First-principles data

We ran rMS-RPBEl on Ag2Hg2P2Se7S in P1 (remark: doubtful: it includes the strain energy of another functional's geometry) and found that its mixing enthalpy with respect to Pc AgHgPS4 and Pc AgHgPSe4 is 1.555 meV/atom.